Calculated properties

| Compound | Symmetry | System | Theory | Remark | Result |
|---|---|---|---|---|---|
| ZnMn<sub>2</sub>C | R-3m | Ge<sub>C</sub>, 1 of 7 replaced | PBEsol | doubtful | net magnetic moment of the simulation cell (spin only) 27.19 μ_B |
| InPt<sub>2</sub>Sr<sub>2</sub>(100) | C2/c | 19.9 Å slab | r2SCAN | - | electron work function 2.81 eV |
| PbK<sub>4</sub>F<sub>6</sub> | R-3c | neutral Cu<sub>i</sub>, 44 atoms per supercell, pure elements as reference | PBEsol | doubtful: the cell, or its vacuum, may be too small for this result | formation energy E<sub>f</sub> 2.66 eV |
| LaRhPF | P4/nmm | neutral La-on-Rh antisite, 32-atom cell | r2SCAN+D3(BJ)-ATM+SOC | - | density of states N(E) averaged over approximately E<sub>F</sub> ± 0.4 eV 0.429 states/eV per atom |